Calculated properties

Calculations on alpha-SnSe (Pnma) with G₀W₀@r2SCAN (with r2SCAN's spin-orbit coupling added) yield a calculated minimum direct band gap (G0W0+SOC) of 1.52 eV and a calculated minimum direct gap minus fundamental gap from G0W0 with spin-orbit coupling of 0.25 eV.

Calculations on HfTeO$_5$ (Cc, monoclinic) with G₀W₀@r2SCAN (with r2SCAN's spin-orbit coupling added) yield a calculated minimum direct band gap (G0W0+SOC) of 3.60 eV and a calculated minimum direct gap minus fundamental gap from G0W0 with spin-orbit coupling of 0.03 eV.

Calculations on SrCaAl$_4$O$_8$ (Imm2, orthorhombic) with G₀W₀@r2SCAN (with r2SCAN's spin-orbit coupling added) yield a calculated minimum direct band gap (G0W0+SOC) of 7.69 eV and a calculated minimum direct gap minus fundamental gap from G0W0 with spin-orbit coupling of 0.29 eV.

With G₀W₀@r2SCAN, we obtain for calcium metasilicate-walstromite a calculated minimum direct band gap (G0W0+SOC) of 8.04 eV and a calculated minimum direct gap minus fundamental gap from G0W0 with spin-orbit coupling of 0.00 eV.

With G₀W₀@r2SCAN (with r2SCAN's spin-orbit coupling added), we obtain for Mg$_2$HgSe$_3$ (Cc, monoclinic) a calculated minimum direct band gap (G0W0+SOC) of 2.60 eV and a calculated minimum direct gap minus fundamental gap from G0W0 with spin-orbit coupling of 0.00 eV.

With G₀W₀@r2SCAN (with r2SCAN's spin-orbit coupling added), we obtain for Cd$_2$Zn$_2$Te$_3$Se (C2, monoclinic) a calculated minimum direct band gap (G0W0+SOC) of 1.77 eV and a calculated minimum direct gap minus fundamental gap from G0W0 with spin-orbit coupling of 0.00 eV.

With G₀W₀@r2SCAN (with r2SCAN's spin-orbit coupling added), we obtain for cubic potassium tantalate a calculated minimum direct band gap (G0W0+SOC) of 4.39 eV and a calculated minimum direct gap minus fundamental gap from G0W0 with spin-orbit coupling of 0.65 eV.

Calculations on TlLa(CO$_3$)$_2$ (C2/c, monoclinic) with G₀W₀@r2SCAN (with r2SCAN's spin-orbit coupling added) yield a calculated minimum direct band gap (G0W0+SOC) of 7.10 eV and a calculated minimum direct gap minus fundamental gap from G0W0 with spin-orbit coupling of 0.11 eV.

With G₀W₀@r2SCAN (with r2SCAN's spin-orbit coupling added), we obtain for Mg$_2$InPN$_4$ (Pmn2$_1$, orthorhombic) a calculated minimum direct band gap (G0W0+SOC) of 3.66 eV and a calculated minimum direct gap minus fundamental gap from G0W0 with spin-orbit coupling of 0.03 eV.

Calculations on ZnBe$_2$Te$_3$ (Cc, monoclinic) with G₀W₀@r2SCAN (with r2SCAN's spin-orbit coupling added) yield a calculated minimum direct band gap (G0W0+SOC) of 3.40 eV and a calculated minimum direct gap minus fundamental gap from G0W0 with spin-orbit coupling of 0.49 eV.

With G₀W₀@r2SCAN (with r2SCAN's spin-orbit coupling added), we obtain for MgZnSe2 (Pmn21) a calculated minimum direct band gap (G0W0+SOC) of 3.38 eV and a calculated minimum direct gap minus fundamental gap from G0W0 with spin-orbit coupling of 0.00 eV.

Calculations on LiSiF$_5$ (P$\bar{1}$, triclinic) with G₀W₀@r2SCAN yield a calculated minimum direct band gap (G0W0+SOC) of 13.61 eV and a calculated minimum direct gap minus fundamental gap from G0W0 with spin-orbit coupling of 0.00 eV.

With G₀W₀@r2SCAN (with r2SCAN's spin-orbit coupling added), we obtain for Ga$_4$SnSb$_2$Se (I$\bar{4}$2m, tetragonal) a calculated minimum direct band gap (G0W0+SOC) of 0.49 eV and a calculated minimum direct gap minus fundamental gap from G0W0 with spin-orbit coupling of 0.00 eV.

With G₀W₀@r2SCAN (with r2SCAN's spin-orbit coupling added), we obtain for Au1 K3 Te1 (Cmcm) a calculated minimum direct band gap (G0W0+SOC) of 3.21 eV and a calculated minimum direct gap minus fundamental gap from G0W0 with spin-orbit coupling of 0.12 eV.

Calculations on brownmillerite Sr2In2O5 (Ima2) with G₀W₀@r2SCAN (with r2SCAN's spin-orbit coupling added) yield a calculated minimum direct band gap (G0W0+SOC) of 2.91 eV and a calculated minimum direct gap minus fundamental gap from G0W0 with spin-orbit coupling of 0.00 eV.

With G₀W₀@r2SCAN, we obtain for TiSi2O6 (C2) a calculated minimum direct band gap (G0W0+SOC) of 7.79 eV and a calculated minimum direct gap minus fundamental gap from G0W0 with spin-orbit coupling of 0.08 eV.